Computed values

CuSnAl2S5 (P3m1), at 2 GPa
functional: rev-vdW-DF2
average DOS within approximately ±0.2 eV of the Fermi level: 0.325 states/eV per atom

CaCuP (P63/mmc), +0.5% biaxial strain in the (0001) plane
functional: vdW-DF-cx
average DOS within approximately ±0.2 eV of the Fermi level: 0.130 states/eV per atom

Ni2TiW (P4/mmm), at the lattice parameters of TiWRu2
functional: DFT-PBEsol
average DOS within approximately ±0.2 eV of the Fermi level: 1.561 states/eV per atom
avg. Fermi velocity v_F: 2.303 10⁵ m/s

NbO6SnSrTi (F-43m)
functional: DFT-PBE
average DOS within approximately ±0.2 eV of the Fermi level: 0.269 states/eV per atom

AgSn (Pmmn)
functional: DFT-PBEsol
average DOS within approximately ±0.2 eV of the Fermi level: 0.371 states/eV per atom
avg. Fermi velocity v_F: 9.531 10⁵ m/s

rock-salt TiN (Fm-3m)
functional: SCAN
average DOS within approximately ±0.2 eV of the Fermi level: 0.405 states/eV per atom
avg. Fermi velocity v_F: 7.353 10⁵ m/s

NbO4W (Cmmm), +1.6% biaxial strain parallel to (001)
functional: PW91
remark: doubtful: the average over energy may be far from the value at the Fermi level itself, and can even change the other way
average DOS within approximately ±0.2 eV of the Fermi level: 0.509 states/eV per atom

Ni4GeSi3 (Pm), -1.2% biaxial strain in the (010) plane
functional: DFT-PBE
average DOS within approximately ±0.2 eV of the Fermi level: 0.279 states/eV per atom
avg. in-plane stress (+ = tension): -2.083 GPa

AlB2-type B2Mo
functional: WC
average DOS within approximately ±0.2 eV of the Fermi level: 0.492 states/eV per atom
avg. Fermi velocity v_F: 6.453 10⁵ m/s

AlC2GaW4 (P-6m2), +0.5% uniaxial strain parallel to [0001]
functional: SCAN
average DOS within approximately ±0.2 eV of the Fermi level: 0.528 states/eV per atom

O4RhSr2 (I4/mmm)
functional: RPBE
average DOS within approximately ±0.2 eV of the Fermi level: 0.475 states/eV per atom
spin polarization near the Fermi level: -33.23 %
largest local magnetic moment (spin contribution): 0.553 μB

C15 Zn2Zr (Fd-3m)
functional: DFT-PBEsol
average DOS within approximately ±0.2 eV of the Fermi level: 1.229 states/eV per atom